NaCuClBr (R3m, #160) by PBE (remark: doubtful) => volume 23 Å³/atom
TiMoTe4, sheet by LDA => density of states within about 0.2 eV of the Fermi level 0.669 states/eV per atom